Computed values

When Zn8Ge6IrNbO24 (P-1) is calculated with r²SCAN, the separation ΔE between the top valence band and the next lower band at the hole band edge is 0.23 eV, the minimum energy spacing between the highest and second-highest valence bands near the band edge is 0.09 eV and the absolute VBM offset between spin channels is 0.00 eV. When LiSi3CN3 (Cmc2_1) is calculated with a calculation of effective masses (r2SCAN on HSE06's structure, without spin-orbit coupling), the separation ΔE between the top valence band and the next lower band at the hole band edge is 0.07 eV. We ran a calculation of effective masses (r2SCAN on HSE06's structure, without spin-orbit coupling) on SiC (P63) and found that its separation ΔE between the top valence band and the next lower band at the hole band edge is 0.30 eV. We ran r²SCAN on TiO2 (Pbcn) and found that its separation ΔE between the top valence band and the next lower band at the hole band edge is 0.01 eV, its minimum energy spacing between the highest and second-highest valence bands near the band edge is 0.00 eV and its absolute VBM offset between spin channels is 0.00 eV. When tetrarooseveltite (BiAsO4) is calculated with a calculation of effective masses (r2SCAN on HSE06's structure, without spin-orbit coupling), the separation ΔE between the top valence band and the next lower band at the hole band edge is 0.52 eV. When LiZn2BS4 (Pna2_1) is calculated with a calculation of effective masses (r2SCAN on HSE06's structure, without spin-orbit coupling), the separation ΔE between the top valence band and the next lower band at the hole band edge is 0.21 eV. When alpha-Ge3N4 is calculated with a calculation of effective masses (r2SCAN on HSE06's structure, without spin-orbit coupling), the separation ΔE between the top valence band and the next lower band at the hole band edge is 0.55 eV. We ran r²SCAN on YCu2ScO4 (R-3m) and found that its separation ΔE between the top valence band and the next lower band at the hole band edge is 0.03 eV.